crystal	symmetry	system	theory	result
Zr5Sn3Si	P63/mcm	As substituting for Si, 1 in 4	HSE	electronic density of states near the Fermi level (within about 0.4 eV) 0.433 states/eV per atom
tetragonal DyAgAu<sub>4</sub> intermetallic	I-4m2, #119	-	GGA-PBEsol	electronic density of states near the Fermi level (within about 0.4 eV) 1.146 states/eV per atom; spin polarisation in the vicinity of the Fermi level -61.01 %; maximum site-projected spin moment 4.617 Bohr magnetons